Calculated properties

optB88-vdW//r2SCAN+rVV10 predicts that the reaction Hf(NMe2)4 → HfC8H24N4(H)* (in which the surface's O-H bond parts, with what it took from the surface in brackets; Hf(NMe2)4 = tetrakis(dimethylamido)hafnium) at a full inhibitor layer of 1-hexyne (bound by BuCCH + OH* → C6H9* + H2O; 5.0 per nm²), less one molecule per cell, on amorphous HfO2 with 6.7×10¹⁴ OH/cm² (simulation cell cross-section 1.19 nm²) (remark: not checked against measurements; from a constrained structure, not a true saddle; one patch of a glass that a learned potential made; the top may be a constrained point on the way into the layer) has a transition-state energy referenced to the reactants at infinite separation of -0.71 eV.
transition-state theory on HSE06-D3(BJ)//r2SCAN+rVV10 predicts that the reaction C8H18O3P* + H2O → OctPO3H2 + OH* at a full inhibitor layer of octylphosphonic acid (bound by OctPO3H2 + OH* → PC8H18O3* + H2O; 4.1 per nm²) on amorphous SiO2 with 4.1 OH per nm² (1.45 nm² cell, gas at 10 Pa) (remark: r2SCAN+rVV10 missed its lab check on layers' densities and losses; a higher saddle may lie on the way; no saddle was found; one patch of a glass that a learned potential made; the reference surface relaxed to a lower form; the slab has a lower form) has a log10 of the reaction probability per surface collision at 250 °C of -5.6.